aqueous cleavage of the Si-H bond of Si-H on the dimer of a nine-atom cage cut from Si(100) and capped with H (a cluster model of silicon) by HF2⁻ with NH4⁺, 1 M pre-complexed etchant, +3 explicit H2O, associative route
functional: ωB97M-V/SMD//B3LYP-D4
remark: this method missed its lab check; the vibrations don't confirm a saddle
Gibbs energy of the first transition state relative to the separated reactants (Si-F forms and 2 H transfers, 25 °C): 81.8 kJ/mol